DFT results

Formula	Symmetry	Case	Theory	Remark	Electron effective mass [m0]
BeMnSe₂	I4̄2d	-	BEEF-vdW	not the ground state	3.17
TiZrHf₂O₈	C2/m	+1.5% biaxial strain in the (001) plane	GAM	doubtful	1.28